Calculated properties

With r2SCAN+rVV10, we obtain for an inhibitor layer of chlorotrimethylsilane (bound by SiMe3Cl + H* → SiC3H9* + HCl) on methylated amorphous SiO2 as a model for SiOCH, with 2.8 Si–CH3 nm⁻² and 1.4 OH nm⁻² (1.45 nm² cell) (remark: this method missed its lab check on layers' densities and losses; another form might fill its gaps; one patch of a glass that a learned potential made; the slab may have a lower form; this layer may not form) a saturated surface coverage, with filling stopped when sites run out or the energy gain per further molecule is more than 0.5 eV below that of the first of 0.7 molecules per nm².